First-principles data

With rev-vdW-DF2 with spin-orbit coupling, we obtain for a parallel bilayer of GaSe-type AlSe in AbbA BccB stacking (registry given bottom first, anions in caps) (remark: not checked against measurements) a highest valence-band energy minus the top-side vacuum energy, at 0.21 of the way from the Γ point to the K point of -5.766 eV, a fraction of the VBM probability density in layer 1 from the bottom of 50 %, a fraction of the VBM probability density in layer 2 from the bottom of 50 %, a M-valley conduction band edge Ec relative to the vacuum level on the upper side of -4.123 eV, a share of the CBM partial charge density in layer 1 from the bottom of 46 % and a share of the CBM partial charge density in layer 2 from the bottom of 54 %. With rev-vdW-DF2 with spin-orbit coupling, we obtain for a parallel bilayer of MgCl2 on HfS2 in AbC AbC stacking (sites lettered from the bottom, anions in capitals, strained to a common lattice) (remark: not checked against measurements) a zone-center VBM energy with the top-side vacuum level set to zero of -6.358 eV, a fraction of the VBM probability density in layer 1 from the bottom of 100 %, a fraction of the VBM probability density in layer 2 from the bottom of 0.00 %, a M-valley conduction band edge Ec relative to the vacuum level on the upper side of -5.239 eV, a share of the CBM partial charge density in layer 1 from the bottom of 100 % and a share of the CBM partial charge density in layer 2 from the bottom of 0.00 %. With rev-vdW-DF2, we obtain for a 6-layer stack of WS2 in AbA CaC BcB CaC AbA BcB stacking (sites lettered from the bottom, anions in capitals) (remark: not checked against measurements) an E_VBM − E_vac (top side) of -5.450 eV and a CBM vs. vacuum (top surface) of -4.414 eV. With optB86b-vdW, we obtain for a bilayer of WSiGeN4 (N-Si-N-W-N-Ge-N from the bottom) in AbBcBbA CaAbAaC stacking (registry given bottom first, anions in caps) (remark: not checked against measurements) an E_VBM − E_vac (top side) of -5.675 eV and a CBM vs. vacuum (top surface) of -4.645 eV. With rev-vdW-DF2, we obtain for a bilayer of α-In2Se3-type Al2Te3 (fourfold side down) on α-In2Se3-type Al2Te3 (fourfold side up) in AcBbA BaAcB stacking (registry given bottom first, anions in caps) (remark: not checked against measurements) an E_VBM − E_vac (top side) of -5.703 eV and a CBM vs. vacuum (top surface) of -4.952 eV. Calculations on a single GaS sheet placed on a single polar sheet of CuGaP2Se6 (GaS(√3×√3)/polar layer(1×1), interlayer twist 30°, polar layer strained to commensurability, its Cu side at the interface, its dipole toward the interface) with rev-vdW-DF2 (remark: not checked against measurements) yield an E_VBM − E_vac (top side) of -5.447 eV and a CBM vs. vacuum (top surface) of -4.565 eV. Calculations on a pair of In2S3 monolayers isostructural with α-In2Se3 and stacked as AbBcA (lower, fourfold side down) and BaCcB (upper, fourfold side up) (biaxial strain ε = +2%, site order: bottom to top, uppercase = anion) with DFT-LDA (remark: not checked against measurements) yield an E_VBM − E_vac (top side) of -5.428 eV and a CBM vs. vacuum (top surface) of -4.820 eV. With r2SCAN+rVV10, we obtain for a HfS2-supported HfSSe layer (S-Hf-Se upward) in AbC AcB registry (atomic planes listed from the bottom, A/B/C for anions, layers strained to share one in-plane unit cell) (remark: not checked against measurements) a zone-center VBM energy with the top-side vacuum level set to zero of -6.069 eV, a fraction of the VBM probability density in layer 1 from the bottom of 0.00 %, a fraction of the VBM probability density in layer 2 from the bottom of 100 %, a M-valley conduction band edge Ec relative to the vacuum level on the upper side of -5.094 eV, a share of the CBM partial charge density in layer 1 from the bottom of 81 % and a share of the CBM partial charge density in layer 2 from the bottom of 19 %. With DFT-LDA, we obtain for parallel-stacked bilayer MgCl2 (AbC AbC) (registry given bottom first, anions in caps) (remark: not checked against measurements) an E_VBM − E_vac (top side) of -8.271 eV and a CBM vs. vacuum (top surface) of -2.442 eV. With DFT-LDA, we obtain for an α-In2Se3-type monolayer of AlInSeTe2 with Te-Al-Se-In-Te stacking from the bottom (reversed form, fourfold metal above, in the cell of the polar form with fourfold metal below) (remark: not checked against measurements) an E_VBM − E_vac (top side) of -4.869 eV and a CBM vs. vacuum (top surface) of -3.725 eV. Calculations on an antiparallel bilayer of CdCl2 on ZrSe2 in AbC AcB stacking (sites lettered from the bottom, anions in capitals, strained to a common lattice) with HSE06 on r2SCAN+rVV10 geometries (remark: not checked against measurements) yield a zone-center VBM energy with the top-side vacuum level set to zero of -6.170 eV, a fraction of the VBM probability density in layer 1 from the bottom of 100 %, a fraction of the VBM probability density in layer 2 from the bottom of 0.00 %, a M-valley conduction band edge Ec relative to the vacuum level on the upper side of -4.948 eV, a share of the CBM partial charge density in layer 1 from the bottom of 100 % and a share of the CBM partial charge density in layer 2 from the bottom of 0.00 %. With rev-vdW-DF2, we obtain for a PtS2-supported PtSSe layer (S-Pt-Se upward) in AbC BaC registry (atomic planes listed from the bottom, A/B/C for anions, layers strained to share one in-plane unit cell) (remark: not checked against measurements) an E_VBM − E_vac (top side) of -5.272 eV and a CBM vs. vacuum (top surface) of -4.465 eV. Calculations on single-layer ZrS2 capped with an oppositely oriented MgCl2 monolayer in the AbC AcB arrangement (atomic planes listed from the bottom, A/B/C for anions, layers strained to share one in-plane unit cell) with rev-vdW-DF2 with spin-orbit coupling (remark: not checked against measurements) yield a zone-center VBM energy with the top-side vacuum level set to zero of -6.447 eV, a fraction of the VBM probability density in layer 1 from the bottom of 100 %, a fraction of the VBM probability density in layer 2 from the bottom of 0.00 %, a M-valley conduction band edge Ec relative to the vacuum level on the upper side of -5.407 eV, a share of the CBM partial charge density in layer 1 from the bottom of 100 % and a share of the CBM partial charge density in layer 2 from the bottom of 0.00 %. With r2SCAN+rVV10, we obtain for a single GaSe sheet placed on a single polar sheet of CuBiP2Se6 (cells: √3×√3 on 1×1, rotation: 30°, strained to fit: polar layer, its dipole: away from GaSe, its contact side: without Cu) (remark: not checked against measurements) a valence band maximum relative to the vacuum above (at 0.43 of the way from Γ to M in the supercell's folded zone) of -5.887 eV, a fraction of the VBM probability density in layer 1 from the bottom of 55 %, a fraction of the VBM probability density in layer 2 from the bottom of 45 %, an E_CBM at the supercell Γ point with the upper vacuum level set to zero of -4.200 eV, a share of the CBM partial charge density in layer 1 from the bottom of 97 % and a share of the CBM partial charge density in layer 2 from the bottom of 3 %. Calculations on a SnS2-supported PtSSe layer (S-Pt-Se upward) in AbC AcB registry (atomic planes listed from the bottom, A/B/C for anions, layers strained to share one in-plane unit cell) with optB86b-vdW (remark: not checked against measurements) yield an E_VBM − E_vac (top side) of -5.551 eV and a CBM vs. vacuum (top surface) of -4.647 eV. Calculations on AlGaSe3 quintuple layer of α-In2Se3 type (Se-Ga-Se-Al-Se from the top) (relaxed from a polar starting structure with the fourfold-coordinated metal at the bottom and the sixfold-coordinated one on top) with PBEsol with spin-orbit coupling (remark: not checked against measurements; another form is lower than the polar one) yield a vacuum-aligned VBM (top-side vacuum, at fractional distance 0.28 from Γ to M) of -6.013 eV and a M-valley conduction band edge Ec relative to the vacuum level on the upper side of -4.977 eV. Calculations on monolayer H-WTe2 on a polar monolayer of CuInP2S6 (√3×√3 on 1×1 cells, rotated by 30°, the polar layer strained to fit, the polar layer's dipole away from H-WTe2, which lies on its side without the Cu) with r2SCAN+rVV10 (remark: not checked against measurements) yield a valence band maximum relative to the vacuum above, at Γ in the supercell's folded zone of -4.888 eV, a fraction of the VBM probability density in layer 1 from the bottom of 1 %, a fraction of the VBM probability density in layer 2 from the bottom of 99 %, an E_CBM at the supercell Γ point with the upper vacuum level set to zero of -4.452 eV, a share of the CBM partial charge density in layer 1 from the bottom of 93 % and a share of the CBM partial charge density in layer 2 from the bottom of 7 %. Calculations on a CuInP2S6-type monolayer of CuLaP2Se6 (relaxed from a polar start, dipole pointing up) with DFT-LDA (remark: not checked against measurements; another form is lower than the polar one) yield an E_VBM − E_vac (top side) of -5.863 eV and a CBM vs. vacuum (top surface) of -4.386 eV. With DFT-LDA, we obtain for a bilayer of SnSSe (Se-Sn-S from the bottom) on GaSe in AbbA BaC stacking (sites lettered from the bottom, anions in capitals, strained to a common lattice) (remark: not checked against measurements) an E_VBM − E_vac (top side) of -6.220 eV and a CBM vs. vacuum (top surface) of -5.646 eV. Calculations on 2L WSi2N4 (parallel, AbBcBbA BcCaCcB) (P⊥ = 4 GPa, sites bottom → top, anions uppercase) with optB86b-vdW (remark: not checked against measurements) yield an E_VBM − E_vac (top side) of -4.939 eV and a CBM vs. vacuum (top surface) of -3.199 eV. Calculations on a bilayer of MoSiGeN4 (N-Ge-N-Mo-N-Si-N from the bottom) on WSi2N4 in AbBcBbA BcCaCcB stacking (atomic planes listed from the bottom, A/B/C for anions, layers strained to share one in-plane unit cell) with rev-vdW-DF2 with spin-orbit coupling (remark: not checked against measurements) yield a zone-center VBM energy with the top-side vacuum level set to zero of -4.595 eV, a fraction of the VBM probability density in layer 1 from the bottom of 99 %, a fraction of the VBM probability density in layer 2 from the bottom of 1 %, a CBM at K vs. vacuum (top surface) of -3.957 eV, a share of the CBM partial charge density in layer 1 from the bottom of 0.00 % and a share of the CBM partial charge density in layer 2 from the bottom of 100 %. With r²SCAN, we obtain for an α-In2Se3-type monolayer of AlInSe2Te with Se-Al-Te-In-Se stacking from the bottom (relaxed from a polar starting structure with the fourfold-coordinated metal at the bottom and the sixfold-coordinated one on top) (remark: not checked against measurements; another form is lower than the polar one) an E_VBM − E_vac (top side) of -5.647 eV and a CBM vs. vacuum (top surface) of -5.308 eV. With rev-vdW-DF2 with spin-orbit coupling, we obtain for 2L WGe2N4 (parallel, AbBcBbA BcCaCcB) (registry given bottom first, anions in caps) (remark: not checked against measurements) a highest valence-band energy minus the top-side vacuum energy, at 0.09 of the way from the Γ point to the K point of -5.404 eV, a fraction of the VBM probability density in layer 1 from the bottom of 76 %, a fraction of the VBM probability density in layer 2 from the bottom of 24 %, a CBM at K vs. vacuum (top surface) of -4.283 eV, a share of the CBM partial charge density in layer 1 from the bottom of 0.00 % and a share of the CBM partial charge density in layer 2 from the bottom of 100 %. Calculations on a ZrSSe (Se-Zr-S from the bottom) on GaSe bilayer in AbbA CaB stacking (atomic planes listed from the bottom, A/B/C for anions, layers strained to share one in-plane unit cell) with r2SCAN+rVV10 (remark: not checked against measurements) yield a highest valence-band energy minus the top-side vacuum energy, at 0.18 of the way from the Γ point to the K point of -5.877 eV, a fraction of the VBM probability density in layer 1 from the bottom of 88 %, a fraction of the VBM probability density in layer 2 from the bottom of 12 %, a M-valley conduction band edge Ec relative to the vacuum level on the upper side of -5.130 eV, a share of the CBM partial charge density in layer 1 from the bottom of 0.00 % and a share of the CBM partial charge density in layer 2 from the bottom of 100 %. Calculations on a PtSSe (S-Pt-Se from the bottom) on GaS bilayer in AbbA CaB stacking (atomic planes listed from the bottom, A/B/C for anions, layers strained to share one in-plane unit cell) with HSE06 on r2SCAN+rVV10 geometries (remark: not checked against measurements) yield a highest valence-band energy minus the top-side vacuum energy, at 0.20 of the way from the Γ point to the K point of -5.705 eV, a fraction of the VBM probability density in layer 1 from the bottom of 53 %, a fraction of the VBM probability density in layer 2 from the bottom of 47 %, an EC − E_vac,top at 0.75 of the Γ→K path of -3.859 eV, a share of the CBM partial charge density in layer 1 from the bottom of 1 % and a share of the CBM partial charge density in layer 2 from the bottom of 99 %. With HSE06 on r2SCAN+rVV10 geometries, we obtain for an AbC BcA-stacked parallel CdCl2-on-HfSe2 heterobilayer (atomic planes listed from the bottom, A/B/C for anions, layers strained to share one in-plane unit cell) (remark: not checked against measurements) a zone-center VBM energy with the top-side vacuum level set to zero of -6.130 eV, a fraction of the VBM probability density in layer 1 from the bottom of 100 %, a fraction of the VBM probability density in layer 2 from the bottom of 0.00 %, a M-valley conduction band edge Ec relative to the vacuum level on the upper side of -4.770 eV, a share of the CBM partial charge density in layer 1 from the bottom of 100 % and a share of the CBM partial charge density in layer 2 from the bottom of 0.00 %. Calculations on a van der Waals heterostructure of monolayer PtSe2 on polar monolayer Al2Se3 (α-In2Se3 structure) ((1×1)/(1×1) heterostructure, polar layer lattice-matched by strain and polarized away from the PtSe2 on its six-coordinate side) with r2SCAN+rVV10 (remark: not checked against measurements) yield a highest valence-band energy minus the top-side vacuum energy, at 0.10 of the way from the Γ point to the K point of -5.974 eV, a fraction of the VBM probability density in layer 1 from the bottom of 0.00 %, a fraction of the VBM probability density in layer 2 from the bottom of 100 %, a M-valley conduction band edge Ec relative to the vacuum level on the upper side of -4.972 eV, a share of the CBM partial charge density in layer 1 from the bottom of 98 % and a share of the CBM partial charge density in layer 2 from the bottom of 2 %. With DFT-LDA, we obtain for an antiparallel heterostructure with CdI2-type ZnCl2 as the upper layer and HfS2 as the lower layer, AbC AcB stacked (atomic planes listed from the bottom, A/B/C for anions, layers strained to share one in-plane unit cell) (remark: not checked against measurements) an E_VBM − E_vac (top side) of -6.179 eV and a CBM vs. vacuum (top surface) of -5.368 eV. With HSE06 on r2SCAN+rVV10 geometries, we obtain for a bilayer of GaSe-type Ga2SSe (Se-Ga-Ga-S from the bottom) on GaS in AbbA BaaB stacking (atomic planes listed from the bottom, A/B/C for anions, layers strained to share one in-plane unit cell) (remark: not checked against measurements) a highest valence-band energy minus the top-side vacuum energy, at 0.17 of the way from the Γ point to the K point of -6.519 eV, a fraction of the VBM probability density in layer 1 from the bottom of 37 %, a fraction of the VBM probability density in layer 2 from the bottom of 63 %, a M-valley conduction band edge Ec relative to the vacuum level on the upper side of -3.848 eV, a share of the CBM partial charge density in layer 1 from the bottom of 86 % and a share of the CBM partial charge density in layer 2 from the bottom of 14 %. With rev-vdW-DF2, we obtain for an antiparallel bilayer of boron phosphide in Ab Cb stacking (registry given bottom first, anions in caps) (remark: not checked against measurements) an E_VBM − E_vac (top side) of -5.338 eV and a CBM vs. vacuum (top surface) of -4.911 eV. Calculations on a bilayer of GaSe-type Ga2SSe (Se-Ga-Ga-S from the bottom) on SnS2 in AbC AbbA stacking (atomic planes listed from the bottom, A/B/C for anions, layers strained to share one in-plane unit cell) with rev-vdW-DF2 (remark: not checked against measurements) yield an E_VBM − E_vac (top side) of -6.239 eV and a CBM vs. vacuum (top surface) of -5.607 eV. Calculations on a bilayer of PtSSe (Se-Pt-S from the bottom) on H-MoTe2 in AbA BaC stacking (atomic planes listed from the bottom, A/B/C for anions, layers strained to share one in-plane unit cell) with r2SCAN+rVV10 (remark: not checked against measurements) yield a valence-band maximum (VBM) at K vs. vacuum above the slab of -5.970 eV, a fraction of the VBM probability density in layer 1 from the bottom of 99 %, a fraction of the VBM probability density in layer 2 from the bottom of 1 %, an EC − E_vac,top at 0.73 of the Γ→K path of -4.972 eV, a share of the CBM partial charge density in layer 1 from the bottom of 10 % and a share of the CBM partial charge density in layer 2 from the bottom of 90 %.